Computed values

## NaHF2 [R-3m]
r2SCAN results
Vzz(Na): 0.48 ×10²¹ V/m²
quadrupole asymmetry parameter for sodium: 0.00
size of the Na NMR quadrupolar coupling CQ: 1.21 MHz
max. NQR freq. (Na): 0.605 MHz
Vzz(H): 0.85 ×10²¹ V/m²
quadrupole asymmetry parameter for hydrogen: 0.00